compound & space group & system & functional & remark & result \\
\hline
orthorhombic indium monosulfide & Pnnm & - & the Bethe-Salpeter equation for an X-ray absorption spectrum (on r2SCAN's bands) & - & S K-edge XANES first-peak cross section (BSE) 0.24 Mb \\
Nd3 Ni1 Te1 & P2$_{1}$/m & - & r2SCAN & 4f levels left out & computed energy gap 0.00 eV \\
Hf1 O4 Sn1 & P2/c & - & r2SCAN & - & shear modulus of elasticity 88 GPa; elastic modulus (E) 230 GPa \\
Pb1 Sb2 Te4 & R$\bar{3}$m & temperature: 900, doping: 20 & scattering in proportion to the density of states in r2SCAN with spin-orbit coupling & - & S (n-type, 10²⁰ cm⁻³, 900 K, τ ∝ 1/DOS) -55 μV K⁻¹; thermoelectric power for 10²⁰ holes/cm³ at 900 K in the DOS scattering model 65 μV K⁻¹ \\
Bi1 S8 Sb4 & F$\bar{4}$3m & - & r2SCAN+rVV10 & - & mass per unit volume 4.35 g/cc; energy relative to competing phases 155 meV per atom; E$_{coh}$ per atom 3.13 eV atom⁻¹; density of states at the Fermi level 0.72 per eV per atom \\
lutetium aluminum garnet (Lu$_{3}$Al$_{5}$O$_{12}$) & Ia$\bar{3}$d & - & r2SCAN0 & - & ε$_{∞}$ 3.20; frequency of the lowest Γ-point optical mode 92 cm⁻¹; maximum phonon frequency ω$_{max}$ at Γ (with NAC) 909 cm⁻¹ \\
ordered Hf$_{0.5}$Zr$_{0.5}$S$_{3}$ & Pm & - & r2SCAN+D4 & - & exfoliation energy 16.2 meV/Å² \\
Se4 Tl3 V1 & I$\bar{4}$3m & - & HSE06 & - & computed smallest direct gap 2.31 eV \\